Computed values

the reaction CH3CHCH2* → CH3CHCH* + H* on Mo(110) | harmonic transition-state theory on r2SCAN+rVV10//rev-vdW-DF2 (remark: the same calculation in rev-vdW-DF2 missed its lab check on barriers) | log10 of the forward rate constant in s⁻¹ (200 °C): 9.9 | log10 of the forward rate constant in s⁻¹ (300 °C): 10.5 | log10 of the forward rate constant in s⁻¹ (400 °C): 11.0 | log10 of the backward rate constant in s⁻¹ (300 °C, per site at unit coverages): 4.2 | log10 of the reaction probability per collision from the gas (300 °C): 0.0
the reaction Ru(chd)(CO)2* → Ru(chd)(CO)* + CO* on Ru(10-15), chd: 1,3-cyclohexadiene | harmonic transition-state theory on rev-vdW-DF2 (remark: this method missed its lab check on barriers) | log10 of the forward rate constant in s⁻¹ (200 °C): 12.0 | log10 of the forward rate constant in s⁻¹ (300 °C): 12.2 | log10 of the forward rate constant in s⁻¹ (400 °C): 12.4 | log10 of the backward rate constant in s⁻¹ (300 °C, per site at unit coverages): 10.8
RhCl(PF3)2* → RhCl(PF3)* + PF3* on C2H5-precovered Rh(111) (5.1 C2H5/nm²), simulation cell of 1.57 nm² in the surface plane | harmonic transition-state theory on r2SCAN+rVV10//rev-vdW-DF2 (remark: the same calculation in rev-vdW-DF2 missed its lab check on clean surfaces' barriers; the slab's lower magnetic state isn't used; may be too fast, as any rise to the separated fragments isn't counted) | log10 of the forward rate constant in s⁻¹ (200 °C): 11.1 | log10 of the forward rate constant in s⁻¹ (300 °C): 11.4 | log10 of the forward rate constant in s⁻¹ (400 °C): 11.6 | log10 of the reaction probability per collision from the gas (300 °C, if the layer doesn't block it): 0.0
surface step SiHOC(CH3)(CHC(CH3)(O))* → SiOC(CH3)(CHC(CH3)(O))* + H* on the Ir(111) surface | harmonic transition-state theory on RPBE//rev-vdW-DF2 | log10 of the forward rate constant in s⁻¹ (200 °C): 9.2 | log10 of the forward rate constant in s⁻¹ (300 °C): 9.9 | log10 of the forward rate constant in s⁻¹ (400 °C): 10.4 | log10 of the backward rate constant in s⁻¹ (300 °C, per site at unit coverages): 10.4